First-principles data

Calculations on a C atom (in CH3; bonded to 3 H, and to 3 Co of the surface; one of 2 alike) of reacted InMe3 (split into CH3In (on Co) and 2 × CH3 (on Co)) on clean (0001) surface of cobalt (adsorption density 1.19 nm⁻²) with r2SCAN on r2SCAN+rVV10 geometries (remark: other products may be lower) yield a Bader charge on C in the ground state of -0.51 e, a final-state partial charge on C from Bader analysis, including the charge of the core hole of -1.23 e and a Bader electrons gained by the adsorbate upon core-hole creation (overestimates the charge transfer) of 0.68.

Calculations on a Ga atom (with a share of the trapped electrons; neighbours O at 1.87, 1.89 and 1.92 Å; nearest metal Zn at 2.46 Å; 3.07 Å from the defect) at interstitial H (charge -1; as a hydroxyl; nearest metals Zn at 2.7 Å, In at 2.7 Å, Ga at 3.0 Å, Ga at 3.1 Å and In at 3.2 Å) in a-InGaZnO₄ at a low density of 5.24 g/cm³ with LAK on r2SCAN geometries (remark: such values missed their lab check; a learned potential made the glass; metals trap two of the electrons, and in HSE06 such forms are almost never as stable as charge +1; includes a lasting rearrangement of the glass; the sign means little, as η is near 1) yield a ⁷¹Ga quadrupolar coupling constant C_Q of 12.5 MHz and an EFG tensor asymmetry of 0.96.

Calculations on the reaction SiBr3CH3* → SiBr3* + CH3* on W(110) with harmonic transition-state theory on r2SCAN+rVV10//rev-vdW-DF2 (remark: the same calculation in rev-vdW-DF2 missed its lab check on barriers; the path may rise further; only an estimate, as no saddle converged; further bonds break past the saddle) yield a log10(kf/s⁻¹) at 200 °C of 11.0, a log10(kf/s⁻¹) at 300 °C of 11.2, a log10(kf/s⁻¹) at 400 °C of 11.4, a base-10 logarithm of the per-site reverse rate constant in s⁻¹ at 300 °C and unit coverages of -5.3 and a log10 of the probability of reaction per surface impingement from the gas at 300 °C of 0.0.

With PBEsol on HSE06 geometries, we obtain for a tin-for-hafnium substitution (Sn_{Hf}) in monoclinic hafnium oxide [P2₁/c] (charge +1, spin 1/2, about C1 symmetry, nucleus: O with 1 Sn at 2.16 Å and 2 Hf at 2.17 to 2.24 Å, with the most spin) an isotropic hyperfine interaction with the oxygen-17 nucleus of -16.6 MHz, a ¹⁷O anisotropic HFCC A_aniso (A∥ = A_iso + 2A_aniso) of -61.9 MHz, a quadrupolar coupling constant χ of oxygen-17 of -4.90 MHz and a Voronoi atomic spin population ρ of 0.423 electrons.

Calculations on SiMe3(OH) adsorbed on bare α-Al2O3(0001) (non-dissociative adsorption, θ = 0.73 nm⁻²) with r2SCAN+rVV10 (remark: at best metastable, as a reacted form is lower in r2SCAN+rVV10) yield a surface deformation energy of 0.31 eV, an E(adsorbate in adsorbed geometry) − E(relaxed free adsorbate) of 0.12 eV, a ΔE_int of the deformed adsorbate and slab of -2.32 eV and an adsorption energy contribution from nonlocal vdW correlation of -0.33 eV.

Calculations on hcp scandium with r2SCAN+rVV10//rev-vdW-DF2 (remark: only collinear orders in a small cell were searched) yield a total magnetic moment per formula unit of 0.66 Bohr magnetons and a largest site-resolved magnetic moment of 0.66 Bohr magnetons.

With PBEsol on HSE06 geometries, we obtain for the arsenic interstitial (Asᵢ) in silicon-I (charge 0, spin 1/2, about Cs symmetry, nucleus: Si with 4 Si at 2.32 to 2.36 Å, 4.72 Å from the atom with the most spin, mean of 2 alike) a Voronoi atomic spin population ρ of 0.032 electrons.

With HSE06 on r2SCAN geometries, we obtain for a Zn atom (bonded to 4 O; 3.05 Å from the defect) at an O vacancy holding two H (charge 0; as two H on metals; the missing O was bonded to 4 Zn; nearest metals Zn at 1.9 Å, Zn at 2.0 Å, Zn at 2.1 Å, Zn at 2.1 Å and Zn at 3.7 Å) in amorphous InGaZnO_x (In/Ga/Zn molar ratio 1/1/4) (remark: such values missed their lab check; a learned potential made the glass; includes a lasting rearrangement of the glass) a ⁶⁷Zn quadrupole coupling C_Q (eQV_zz/h) of 17.0 MHz.

Calculations on the ruthenium interstitial (Ruᵢ) in rutile tin dioxide with HSE06 (remark: a lower state may be missing; this method missed its lab check on levels) yield an emission linewidth at room temperature for hole capture by the +2 charge state of 0.60 eV.

With RPBE//rev-vdW-DF2, we obtain for the reaction MoH(Cp)* → Mo(Cp)* + H* on Si-terminated tetragonal MoSi2(112) a forward barrier Ea,fwd, referenced to the adsorbed reactant of 0.07 eV.

Calculations on In on Mo's site at the top of the slip by 1/2[11-1] on (112) in Mo [Im-3m] with r2SCAN (remark: not checked against measurements) yield a segregation energy at the site closest to the fault plane (negative = bound) of -0.780 eV.

With optB88-vdW//rev-vdW-DF2, we obtain for the reaction Ta(CH3CH(CH2)CH3)F4* → TaF4* + CH3CH(CH2)CH3* on Al-terminated Al3Ta(110) (remark: this method puts whole depositions too far uphill) an energy change of the surface reaction, each species adsorbed on its own of -0.15 eV.